B3LYP-D4/C-PCM predicts that the transition state in the aqueous cleavage of the Al-N bond of Al(OH)2(H2O)-NH2 (a cluster model of AlN) by water (3 further explicit waters, in pure water, hydrolysis; at this point: Al-N breaks) has an Al–N_LG distance (LG: leaving group) of 3.055 Å and a magnitude of the unstable-mode frequency of 140 cm⁻¹.
ωB97X-D3(BJ) gives the transition state of the gas-phase ligand exchange Nb(N(CH3)2)5 + Al(CH3)3 → Nb(N(CH3)2)4(CH3) + Al(N(CH3)2)(CH3)2 (singlet path) a length of the developing aluminum–nitrogen bond of 1.92 Å and a Mayer bond order of the developing aluminum–nitrogen bond of 0.60.
ωB97X-D3(BJ) predicts that the transition state of the gas-phase ligand exchange Al(N(CH3)2)3 + Si2H6 → AlH(N(CH3)2)2 + CH3N(CH3)SiH2SiH3 (singlet path) has a r(Al–N) for the bond being broken of 1.85 Å, a Mayer bond order (MBO) of the Al–N bond being broken of 0.80, a r(Si–H) for the bond being broken of 1.56 Å, a Mayer bond order (MBO) of the Si–H bond being broken of 0.62, a length of the developing aluminum–hydrogen bond of 1.86 Å and a Mayer bond order of the developing aluminum–hydrogen bond of 0.35.
ωB97X-D3(BJ) predicts that the transition state of the gas-phase ligand exchange Ti(N(CH3)2)3Cp + Al(CH3)3 → Ti(N(CH3)2)2(CH3)Cp + Al(N(CH3)2)(CH3)2 (on the singlet surface) has a length of the developing aluminum–nitrogen bond of 1.86 Å and a Mayer bond order of the developing aluminum–nitrogen bond of 0.77.